Calculated properties

Compound	Space group	System	Theory	Calculated band gap E_g [eV]	lab value
orthorhombic Cu2MnSiSe2Te2	Fmm2	-	LMBJ	0.71	-
orthorhombic SnSi2O6	Ima2	-	DD-r2SCANH	7.65	-
tetragonal WCuAl2	I4/mmm	-	DFT-HSE06	0.00	-
trigonal In2AgSn2	P3m1	-	DFT-HSE06	0.00	-
monoclinic NaIn2GaCl4	P2/m	-	DFT-r2SCAN	1.53	-
ilmenite-type sodium niobium oxide	-	-	DFT-HSE06	5.67	NaNbO3 (Pbcm): band gap 3.4 eV (photoconductivity)
rhombohedral Rb2FCl	R-3m	-	DFT-HSE06	6.22	-
tetragonal Ni2AuCd	P4/mmm	uniaxially strained by -1% along [100]	DFT-HSE06	0.00	-
tetragonal YAgSe2	P-42_1m	-	DFT-HSE06	1.84	-
orthorhombic KTlSSe	I2_12_12_1	-	evGW@r2SCAN	2.13	-
orthorhombic NaGaSSe	I2_12_12_1	-	HISS	3.86	-
monoclinic SnBrI3	P2_1	P = 4 GPa	EV93	1.24	-